TaVMo (Imma, #74)
functional: HSE06
remark: doubtful: it includes the strain energy of another functional's geometry
energy of mixing ΔE_mix (reference states: TaV2 and TaMo2, both in space group Fd-3m): -129.8 meV per atom